Compound & Space group & Case & Theory & Result \\
\hline
SnPbGe3Si3 & Pm & +0.8% biaxial strain in the (001) plane & r2SCAN & lowest ω_opt(Γ) (< 0 if imaginary) 43.86 cm-1 \\
CMoNZr2 & C2 & - & HSE06 & mean atomic volume 13.4 Å3/atom \\
CaMg2Sb2 & P-3m1 & at 6 gigapascals & GW (G0W0 from PBE) & theoretical energy band gap 1.21 eV \\
HfMo5 & P4/mmm & - & HSE06 & theoretical energy band gap 0.00 eV \\
Ba4GeP & P4/mmm & - & HISS & lowest ω_opt(Γ) (< 0 if imaginary) 34.09 cm-1 \\
Na4SSe3Sn2Te2 & P1 & - & r2SCAN & mean atomic volume 34.0 Å3/atom \\
PPbW2 & Cmm2 & - & r2SCAN+rVV10 & mean atomic volume 17.4 Å3/atom \\
Ag2CdO4Pb & I-42m & - & PBEsol & theoretical energy band gap 0.00 eV \\